Computed values

We ran HSE on interstitial H at the Σ3 (112)[1-10] symmetric tilt grain boundary in diamond-cubic Si (charge state 0, single solute atom in a 1.45 nm² boundary cell) (remark: not checked against measurements) and found that its segregation energy from an interstitial site in bulk Si (negative if bound) (most stable site) is -0.70 eV.